1. RbScAl$_{4}$CSe$_{6}$ (F$\bar{4}$3m), (110) surface: r2SCAN+rVV10 E$_{vac}$ − E$_{VBM}$ 5.80 eV
2. Be$_{2}$InPN$_{4}$ (I$\bar{4}$2m), (102) surface: r2SCAN+rVV10 E$_{vac}$ − E$_{VBM}$ 5.48 eV
3. NbV$_{7}$F$_{16}$ (Immm), (100) surface: r2SCAN+U E$_{vac}$ − E$_{VBM}$ 3.71 eV
4. La2Po3 (R-3m), (0001) surface: DFT-r2SCAN E$_{vac}$ − E$_{VBM}$ 6.04 eV
5. InAlSe$_{2}$ (C2/c), (001) surface: r2SCAN+rVV10 E$_{vac}$ − E$_{VBM}$ 5.64 eV
6. lithium orthovanadate (Pmn2$_{1}$), (010) surface: r2SCAN+U+rVV10 E$_{vac}$ − E$_{VBM}$ 6.53 eV
7. RbKLa$_{2}$S$_{4}$ (Pnma), (010) surface: r2SCAN+rVV10 E$_{vac}$ − E$_{VBM}$ 2.62 eV
8. Ga$_{2}$Ge$_{2}$O$_{7}$ (C2/c), (11$\bar{1}$) surface: DFT-r2SCAN E$_{vac}$ − E$_{VBM}$ 8.24 eV